Relaxed structures from a DFT study of the aqueous cleavage of the Zr-O bond of ZrF3-OZr(OH)3 (a cluster model of ZrO2) by OH⁻; 3 further explicit waters, hydrolysis

They can include metastable forms and fragments. Learned potentials proposed many of the starting structures.

The reactants' complex (3 F, 10 H, 8 O and 2 Zr atoms, charge -1, singlet), relaxed in B3LYP-D4 in a continuum of water:
23
pbc="F F F"
O -2.033 1.999 -1.565
Zr -1.705 0.546 -0.225
O -3.201 -0.705 -0.762
O -2.524 1.503 1.337
O 0.308 1.165 0.356
Zr 2.331 0.358 0.552
F 3.158 1.891 -0.498
F 4.154 -0.407 0.936
F 2.407 1.513 2.222
O -1.108 -1.199 1.143
O 2.069 -0.595 -1.309
O 1.43 -1.285 1.474
O -0.45 -0.608 -1.74
H -1.84 2.079 -2.508
H -3.276 -1.659 -0.63
H -2.54 1.308 2.283
H -1.46 -2.075 0.924
H -0.103 -1.311 1.301
H 2.501 -0.217 -2.089
H 1.827 -2.163 1.55
H -0.747 -1.502 -1.966
H 0.568 -0.648 -1.61
H 0.232 2.012 0.824
